{"compound": "Co(0001) (clean surface)", "system": "surface Co atom (bonded to 9 Co, and to C and O of the adsorbate; 0.1 Å above the adsorbate-free surface's top heavy atom) beside intact adsorbed acetone, adsorbed at an areal density of 1.19/nm²", "method": "RPBE ΔSCF on r²SCAN+rVV10 geometries", "remark": "its calibration, in a metal, may not carry over; about the mean of a spin-split line", "core-level Co 2p3/2 binding energy (from the Fermi level, calibrated to one measured line) [eV]": 778.28}